Simulation summary

hexagonal ZrClF (P6₃/mmc) by PBEsol (remark: doubtful: it includes the strain energy of another functional's geometry) → formation energy -1.84 eV/atom
Ta2Nb2Si3Ge (Pm) by PBEsol → lattice constant a 4.917 Å, lattice constant b 3.229 Å, lattice constant c 8.003 Å, density 9.208 g/cm³, mean distance to the nearest neighbour 2.648 Å, β of the conventional cell 90.01 °
tetragonal ordered Ga₀.₅Al₀.₅P (P4̄m2) by PBEsol+SOC (remark: doubtful) → electron effective mass 0.43 m_e
MoWSe2Te2 (P3m1), 2 + 2 superlattice by PBE+D3(BJ) → density 8.759 g/cm³, mean distance to the nearest neighbour 2.629 Å, lattice constant a 3.385 Å, lattice constant c 26.48 Å, mean distance from W to its 6 nearest neighbours 2.633 Å, mean distance from Mo to its 6 nearest neighbours 2.625 Å
tetragonal BaO2 (I4/mmm) by rSCAN → hole mass (harmonic mean over directions) 2.907 m_e
WSeTe, nanosheet, bilayer, one layer rotated by 180°, Te directly above W by r2SCAN (remark: doubtful) → ionization potential 5.48 eV
WSSe, nanosheet, bilayer, parallel stacking, Se above a hollow site by LDA+SOC (remark: doubtful) → ionization potential 5.80 eV
monoclinic NaAgIn₂Se₄ (sodium silver indium selenide) (Pc), (2+2) SL by PBEsol → formation energy -0.56 eV/atom
Mg2CdAs2 (P-4m2) by PBE → lattice constant a 3.941 Å, lattice constant c 7.120 Å, density 4.668 g/cm³, mean distance to the nearest neighbour 2.714 Å, mean distance from Cd to its 4 nearest neighbours 2.749 Å
bcc Fe by PBEsol → density 8.583 g/cm³, mean distance to the nearest neighbour 2.412 Å, lattice constant a 2.785 Å, mean distance from Fe to its 8 nearest neighbours 2.412 Å [measured: density 7870 kg/m³ (at STP), a = 2.86 Å (α, bcc, 293 K)]
monoclinic HfSnCl₈ (hafnium tin chloride) (P2), (1+1) SL by r2SCAN+D3(BJ) → formation energy -1.65 eV/atom
Sr2Ca2As2O (Cmm2), 2 + 2 superlattice by MACE-MPA-0+D3(BJ) (machine-learned potential) → formation energy -1.76 eV/atom